DFT results

Task: estimate the PBE result for Ir on BO2-ended BaZrO3 at −2% strain, with Pb and Ti in its skin.
Answer: oxide-equivalent thickness of the dead layer -0.0201 Å of SiO₂ and work of separation 2.68 J m⁻²

Task: estimate the PBE result for SrIrO3 on AO-ended BaZrO3 at −2% strain.
Answer: oxide-equivalent thickness of the dead layer 0.336 Å of SiO₂ and work of separation 2.97 J m⁻²